Computed values

free-standing Hf0.5Zr0.5O2 slab (parent phase: polar orthorhombic Pca21, orientation: (001), cation layers: 8), polar axis c, Hf and Zr in alternate planes, 1×2 cell, with 1 × (O²⁻ added on the positive face and O²⁻ taken off on the negative face) per 53 Å² cell
functional: LDA on r2SCAN+rVV10 geometries
remark: not checked against measurements
E_vac(P+ face) − E_vac(P− face): -0.48 eV

free-standing HfO2 slab (parent phase: polar orthorhombic Pca21, orientation: (101), cation layers: 5), polar axis c, bare
functional: PBEsol on r2SCAN+rVV10 geometries
remark: not checked against measurements; it may have no barrier to the lower form; only metastable
E_vac(P+ face) − E_vac(P− face): -1.49 eV

a free-standing (001) film of 6 cation layers cut from polar orthorhombic (Pca21) ZrO2, polar axis c, with 1 HCl taken up on each face per 27 Å² cell, faces named by its polarization as cut
functional: r2SCAN+rVV10
remark: not checked against measurements; the film left that phase as it relaxed, and what it became depends on the search; sensitive to the arrangement of H
E_vac(P+ face) − E_vac(P− face): 0.85 eV

freestanding GaN thin film with (0001) orientation and 6 cation layers derived from the wurtzite structure (P63mc), 2×2 cell, with 2 × (NH2⁻ added on the positive face and H⁺ added on the negative face) per 35 Å² cell
functional: PBEsol on r2SCAN+rVV10 geometries
remark: not checked against measurements; unsure, as the film's gap is nearly or fully closed in r2SCAN+rVV10; sensitive to the arrangement of H
E_vac(P+ face) − E_vac(P− face): -3.09 eV